Within r2SCAN, Pr7In3O2 (space group Cmmm, #65) is found to have a density of 7.20 g/cm³, an energy above competing phases of 33 meV/atom and a states at Fermi level of 0.50 per eV per atom. Within r²SCAN+rVV10, LaTh2SbTe2 (space group P-3m1, #164) is found to have a density of 8.39 g/cm³, an energy above competing phases of 27 meV/atom, a cohesive energy of 5.50 eV/atom and a states at Fermi level of 0.77 per eV per atom. Within r²SCAN+rVV10, InSiSe3 (space group P-31m, #162) is found to have a density of 5.04 g/cm³, an energy above competing phases of -51 meV/atom and a cohesive energy of 3.72 eV/atom. Within r2SCAN, Rb4Tl2PbHg8CdS16 (space group F222, #22) is found to have a density of 5.61 g/cm³, an energy above competing phases of 29 meV/atom and a cohesive energy of 2.48 eV/atom. Within r2SCAN, Li3AlSb2 (space group I-42d, #122) is found to have a density of 3.59 g/cm³, an energy above competing phases of -17 meV/atom and a cohesive energy of 2.84 eV/atom. PbSc2O4 (space group Pnma, #62) was studied in r2SCAN, where its density equals 6.70 g/cm³, its energy above competing phases equals 81 meV/atom and its cohesive energy equals 6.21 eV/atom. Within r2SCAN, CaTbScO4 (space group Pnma, #62) is found to have a density of 5.72 g/cm³ and an energy above competing phases of 29 meV/atom. Within r2SCAN, Na2Ga2ThSi3O12 (space group I4_1/acd, #142) is found to have a density of 5.29 g/cm³, an energy above competing phases of 76 meV/atom and a cohesive energy of 5.88 eV/atom. SmTaON2 (space group P2_12_12_1, #19) was studied in r2SCAN, where its density equals 9.79 g/cm³ and its energy above competing phases equals 17 meV/atom. AgAuSc2O4 (space group R-3m, #166) was studied in r2SCAN, where its density equals 6.90 g/cm³ and its cohesive energy equals 5.68 eV/atom. Within r²SCAN+rVV10, K2Ca6As (space group P-3m1, #164) is found to have a density of 1.56 g/cm³, an energy above competing phases of 122 meV/atom, a cohesive energy of 2.29 eV/atom and a states at Fermi level of 0.67 per eV per atom. Sr4Zn2TaSbO10F2 (space group Cm, #8) was studied in r2SCAN, where its density equals 6.25 g/cm³, its energy above competing phases equals 64 meV/atom and its cohesive energy equals 5.29 eV/atom. KSc12Te15 (space group P-62m) was studied in r²SCAN+rVV10, where its density equals 4.98 g/cm³, its energy above competing phases equals 41 meV/atom, its cohesive energy equals 4.58 eV/atom and its states at Fermi level equals 0.31 per eV per atom. Within r²SCAN+rVV10, Zn8B12O25 (space group P-43m) is found to have a density of 4.32 g/cm³, an energy above competing phases of 17 meV/atom and a cohesive energy of 5.86 eV/atom. Within r²SCAN+rVV10, Ta13W6Pb (space group Cmcm, #63) is found to have a density of 17.13 g/cm³, an energy above competing phases of 39 meV/atom, a cohesive energy of 8.13 eV/atom and a states at Fermi level of 0.88 per eV per atom. Within r²SCAN+rVV10, Ba3AlBi3 (space group Cmce, #64) is found to have a density of 6.26 g/cm³, an energy above competing phases of -27 meV/atom and a cohesive energy of 3.55 eV/atom. PtSO4 (space group P42/m) was studied in r2SCAN, where its density equals 5.86 g/cm³, its energy above competing phases equals -32 meV/atom and its cohesive energy equals 4.32 eV/atom. Within r²SCAN+rVV10, Sn2SbTe (space group R-3m, #166) is found to have a density of 6.54 g/cm³, an energy above competing phases of 41 meV/atom, a cohesive energy of 3.17 eV/atom and a states at Fermi level of 0.41 per eV per atom. Within r²SCAN+U, Zn2Fe3RhO8 (space group Cm, #8) is found to have a density of 5.84 g/cm³ and an energy above competing phases of 25 meV/atom. Within r²SCAN+U, Cs3Mo2O8 (space group C2/m) is found to have a density of 4.23 g/cm³ and an energy above competing phases of 84 meV/atom. Sc3Co (space group Pnma, #62) was studied in r2SCAN, where its density equals 3.99 g/cm³, its energy above competing phases equals 19 meV/atom, its cohesive energy equals 4.33 eV/atom and its states at Fermi level equals 0.99 per eV per atom. TiNb4S4 (space group I4/m, #87) was studied in r2SCAN, where its density equals 5.92 g/cm³, its cohesive energy equals 5.79 eV/atom and its states at Fermi level equals 0.513 per eV per atom. Within r2SCAN, NaSr2CoN3 (space group P21/m) is found to have a density of 3.89 g/cm³, an energy above competing phases of 56 meV/atom and a cohesive energy of 3.88 eV/atom. MgBeTe2 (space group Pca2_1, #29) was studied in r²SCAN+rVV10, where its density equals 4.36 g/cm³, its energy above competing phases equals 38 meV/atom and its cohesive energy equals 3.38 eV/atom. Li3Mg6TiTaO12 (space group F222, #22) was studied in r2SCAN, where its density equals 4.42 g/cm³ and its cohesive energy equals 5.58 eV/atom. Within r2SCAN, Be3B7N7Te3 (space group P-1, #2) is found to have a density of 3.48 g/cm³, an energy above competing phases of 40 meV/atom and a cohesive energy of 5.82 eV/atom. Within r²SCAN+rVV10, Ag2PbBeS4 (space group I-4) is found to have a density of 5.39 g/cm³, an energy above competing phases of 120 meV/atom and a cohesive energy of 3.61 eV/atom. Within r²SCAN+U, Ga5Cr3O12 (space group P2_1/m, #11) is found to have a density of 5.49 g/cm³. Within HSE06, Li16BaLa7Al7SiO32 (space group I-4, #82) is found to have a density of 4.46 g/cm³ and an energy above competing phases of 34 meV/atom. Within r²SCAN+rVV10, Heusler Ru2HfSn (space group Fm-3m) is found to have a density of 12.76 g/cm³, an energy above competing phases of -161 meV/atom and a cohesive energy of 6.59 eV/atom. Within PBEsol, ScHfOs2 (space group Fm-3m, #225) is found to have a density of 15.32 g/cm³, an energy above competing phases of 8 meV/atom and a states at Fermi level of 0.63 per eV per atom. Within r²SCAN+D4, V2O5 (space group P6_3/m, #176) is found to have a density of 2.92 g/cm³ and an energy above competing phases of 42 meV/atom. As measured, V2O5 (Pmmn) has a density of 3.36 g/cm³ (293 K).